First-principles data

Within PBE, ordered SnS<sub>0.5</sub>Se<sub>0.5</sub> in Pmm2, No. 25 (uniaxially strained by -1.5% along [001]) is found to have a volume per atom of 26.7 Å³/atom. CrW<sub>3</sub>N<sub>4</sub> in R-3m, No. 166 was studied in MACE-MPA-0 (machine-learned potential) (remark: doubtful: it relaxed to a cell whose proportions differ from the given one's by over 8%), where its ΔE<sub>f</sub> equals -0.11 eV/atom.